Simulation summary

RPBE//rev-vdW-DF2 run on surface reaction Ru(acac)2(ads) + O(ads) → Ru(CH₃C(O)CHC(CH₂)O)(acac)(ads) + OH(ads) on Ru(0001), acac: acetylacetonate finished: activation energy relative to the separately adsorbed reactants = 1.03 eV
rev-vdW-DF2 run on reaction Rh(cod)(Cp)* + O* → Rh(cyclo[CCHCHCHCH])(cod)* + OH* on Rh(211), cod: 1,5-cyclooctadiene (remark: this method missed its lab check) finished: activation energy relative to the separately adsorbed reactants = 1.17 eV
RPBE//rev-vdW-DF2 run on reaction Mo((CH3)3CN)* + O* → Mo(CH3C(CH2)(CH3)N)* + OH* on Mo(321) finished: activation energy relative to the separately adsorbed reactants = 1.97 eV
optB88-vdW//rev-vdW-DF2 run on elementary step cyclo[CCH₂CH₂CHCHCH₂CH₂CH]* + O* -> cyclo[CCH₂CH₂CCHCH₂CH₂CH]* + OH* on the Ir(211) surface (remark: the same calculation in rev-vdW-DF2 missed its lab check) finished: activation energy relative to the separately adsorbed reactants = 1.73 eV